Simulation summary

Calculations on an N atom (bonded to 2 Si at 1.68 to 1.72 Å and 1 Al at 1.86 Å; bonded to the added Al; 2.9 Å into the amorphous Si3N4 from the interface) at a Si dangling bond (backed by three N) with Al in place of the Si (charge -1; spin moment 1 μB; 2.1 Å into the amorphous Si3N4 from the interface) in a stack of SiO2/Si3N4 interface with PBEsol ΔSCF on HSE06 geometries (remark: atoms' shifts narrowly missed their lab check; one small model of the interface) yield an initial-state term of ΔE_B(N 1s) relative to the same atom in the defect-free model of -1.38 eV and a final-state term of ΔE_B(N 1s) relative to the same atom in the defect-free model of -0.16 eV.